Calculated properties

compound & symmetry & case & method & remark & average nearest-neighbor distance [Å] & slab thickness between the outermost nuclei [Å] & closest atom–atom distance [Å] \\
\hline
hafnium molybdenum iron antimonide (HfMoFe$_{2}$Sb$_{2}$) & R3m & (11$\bar{2}$0) slab, slab thickness = 4.2 Å & PBEsol & doubtful & 2.374 & 2.594 & 2.197 \\